r2SCAN predicts that ScRuSbO6 (P42nm) (at 600 K) has a frequency at which the normalised accumulated lattice thermal conductivity for 100 nm crystallites reaches 50% of 106 1/cm and a frequency at which the normalised accumulated lattice thermal conductivity for 100 nm crystallites reaches 90% of 274 1/cm.
r2SCAN predicts that BaPr2PdO5 (P4/mbm) (at 300 K) has a frequency at which the normalised accumulated lattice thermal conductivity for 100 nm crystallites reaches 50% of 94 1/cm and a frequency at which the normalised accumulated lattice thermal conductivity for 100 nm crystallites reaches 90% of 318 1/cm.